Simulation summary

r2SCAN predicts that Pd₄VNb [#12] has a Nb 4d electron count per atom (filled states) of 4.1, an occupied Nb 4d band center relative to the Fermi level of -2.80 eV, a V 3d electron count per atom (filled states) of 3.7, an occupied V 3d band center relative to the Fermi level of -1.73 eV, a Pd 4d electron count per atom (filled states) of 9.2 and an occupied Pd 4d band center relative to the Fermi level of -3.43 eV. r2SCAN gives Co₂ScSb [#225] a Sc 3d electron count per atom (filled states) of 2.2, an occupied Sc 3d band center relative to the Fermi level of -2.51 eV, a Co 3d electron count per atom (filled states) of 8.0, an occupied Co 3d band center relative to the Fermi level of -2.00 eV, a Sb 5s electron count per atom (filled states) of 1.5 and an occupied Sb 5s band center relative to the Fermi level of -11.07 eV. r2SCAN predicts that VTi₂Na₃Se₆ [#12] has a Ti 3d electron count per atom (filled states) of 2.6, a centre of gravity of the occupied Ti 3d states with respect to the top of the valence band of -2.84 eV, a V 3d electron count per atom (filled states) of 3.7, a centre of gravity of the occupied V 3d states with respect to the top of the valence band of -1.41 eV, a Se 4p electron count per atom (filled states) of 4.9 and a centre of gravity of the occupied Se 4p states with respect to the top of the valence band of -3.35 eV. r2SCAN predicts that Cr₂NdSi₂ [#139] has a Nd 5d electron count per atom (filled states) of 2.3, an occupied Nd 5d band center relative to the Fermi level of -2.25 eV, a Cr 3d electron count per atom (filled states) of 5.0, an occupied Cr 3d band center relative to the Fermi level of -1.88 eV, a Si 3p electron count per atom (filled states) of 3.1 and an occupied Si 3p band center relative to the Fermi level of -2.75 eV. r2SCAN gives InIr₅Ti₄ [#123] a Ti 3d electron count per atom (filled states) of 2.8, an occupied Ti 3d band center relative to the Fermi level of -3.23 eV, an Ir 5d electron count per atom (filled states) of 8.0, an occupied Ir 5d band center relative to the Fermi level of -3.68 eV, an In 5s electron count per atom (filled states) of 1.1 and an occupied In 5s band center relative to the Fermi level of -7.51 eV. r2SCAN predicts that Ta₂AlO₆ [#136] has an Al 3p electron count per atom (filled states) of 0.6, a centre of gravity of the occupied Al 3p states with respect to the top of the valence band of -7.33 eV, a Ta 5d electron count per atom (filled states) of 2.5, a centre of gravity of the occupied Ta 5d states with respect to the top of the valence band of -6.13 eV, an O 2p electron count per atom (filled states) of 5.0 and a centre of gravity of the occupied O 2p states with respect to the top of the valence band of -5.75 eV. r2SCAN predicts that Sc2GeTe [R3m] has a Te 5s electron count per atom (filled states) of 1.7, an occupied Te 5s band center relative to the Fermi level of -11.81 eV, a Te 5p electron count per atom (filled states) of 4.7 and an occupied Te 5p band center relative to the Fermi level of -3.42 eV. r²SCAN+rVV10 gives VBi₄Te₇ [#164] a Bi 6s electron count per atom (filled states) of 2.0, a centre of gravity of the occupied Bi 6s states with respect to the top of the valence band of -11.30 eV, a Bi 6p electron count per atom (filled states) of 2.6, a V 3d electron count per atom (filled states) of 3.8, a centre of gravity of the occupied V 3d states with respect to the top of the valence band of -0.84 eV and a Te 5s electron count per atom (filled states) of 1.9. r2SCAN gives AgZn4Ga [C2/c] an Ag 4d electron count per atom (filled states) of 9.8, an occupied Ag 4d band center relative to the Fermi level of -5.58 eV, a Zn 3d electron count per atom (filled states) of 10, an occupied Zn 3d band center relative to the Fermi level of -7.83 eV, a Ga 4s electron count per atom (filled states) of 1.6 and an occupied Ga 4s band center relative to the Fermi level of -6.65 eV. r²SCAN+U predicts that CoZnRb₆O₅ [#8] has an O 2p electron count per atom (filled states) of 5.3 and a centre of gravity of the occupied O 2p states with respect to the top of the valence band of -1.84 eV. r²SCAN+U predicts that GaInFeF₆ [#5] has a Ga 4s electron count per atom (filled states) of 0.4, a centre of gravity of the occupied Ga 4s states with respect to the top of the valence band of -8.28 eV, a Ga 4p electron count per atom (filled states) of 0.6, a centre of gravity of the occupied Ga 4p states with respect to the top of the valence band of -6.32 eV, a F 2p electron count per atom (filled states) of 5.6 and a centre of gravity of the occupied F 2p states with respect to the top of the valence band of -5.14 eV. r²SCAN+U gives K3Ca2MoO6 [C2/m] a K 3p electron count per atom (filled states) of 5.9, a centre of gravity of the occupied K 3p states with respect to the top of the valence band of -13.98 eV, a Mo 4d electron count per atom (filled states) of 3.5, a centre of gravity of the occupied Mo 4d states with respect to the top of the valence band of -4.52 eV, an O 2p electron count per atom (filled states) of 5.2 and a centre of gravity of the occupied O 2p states with respect to the top of the valence band of -3.01 eV. r²SCAN+rVV10 predicts that SnGeS₂ [#11] has a S 3p electron count per atom (filled states) of 4.5 and a centre of gravity of the occupied S 3p states with respect to the top of the valence band of -3.46 eV. r²SCAN+rVV10 gives Yb(O2)F2 [C2/m] an Yb 5d electron count per atom (filled states) of 0.9, a centre of gravity of the occupied Yb 5d states with respect to the top of the valence band of -5.76 eV, an Yb 4f electron count per atom (filled states) of 13.2, a centre of gravity of the occupied Yb 4f states with respect to the top of the valence band of -1.53 eV, an O 2p electron count per atom (filled states) of 4.0 and a centre of gravity of the occupied O 2p states with respect to the top of the valence band of -4.84 eV. r2SCAN predicts that Al₂CrTa₃C [#227] has a C 2p electron count per atom (filled states) of 3.3 and an occupied C 2p band center relative to the Fermi level of -4.44 eV. r2SCAN predicts that NaGd(SO₄)₂·H₂O [#154] has a S 3p electron count per atom (filled states) of 1.2, a centre of gravity of the occupied S 3p states with respect to the top of the valence band of -5.97 eV, an O 2p electron count per atom (filled states) of 4.9 and a centre of gravity of the occupied O 2p states with respect to the top of the valence band of -2.74 eV.